Task: estimate the r2SCAN result for La(SeO3)F (space group P2_1/c).
Answer: distance to the next valence band 0.00 eV

Q: What does r2SCAN give for La2Cu3AgAs4 (space group P-4m2)?
A: The nearest neighbours (Cu–As) is 2.38 Å, the nearest neighbours (Ag–As) is 2.64 Å and the nearest neighbours (La–As) is 3.23 Å.

Q: What does r2SCAN+U+rVV10 give for CuMn3Br8 (space group C2/m)?
A: The Curie Weiss temperature is -6.3 K.

Task: estimate the r2SCAN result for Y5MgSe6 (space group C2/m).
Answer: resistivity times mean free path along worst axis 29.3 ×10⁻¹⁶ Ω m²

Task: estimate the r2SCAN result for Mg4Pt2Ga3 (space group C2/m).
Answer: width of hyperbolic range 0.00 eV and mean interband ε2 from 800 to 2500 nm 44

Task: estimate the r2SCAN result for tetragonal Mn2Sb (space group P4/nmm).
Answer: interband ε2 (0.5 eV) 14, interband ε2 (0.75 eV) 15, interband ε2 (1 eV) 18, interband ε2 (1.25 eV) 18, interband ε2 (1.5 eV) 24 and interband ε2 (2 eV) 17

Task: estimate the r2SCAN result for LiTlPbF6 (space group P312).
Answer: field gradient Vzz (Li) -0.057 ×10²¹ V/m², field gradient's asymmetry (Li) 0.00, quadrupole coupling size (Li) 0.055 MHz, highest NQR line (Li) 0.028 MHz, field gradient Vzz (Tl) 7.67 ×10²¹ V/m² and field gradient's asymmetry (Tl) 0.00

Q: What does r2SCAN+U give for NaVF4 (space group P2_1/c)?
A: The formation energy is -3.17 eV/atom.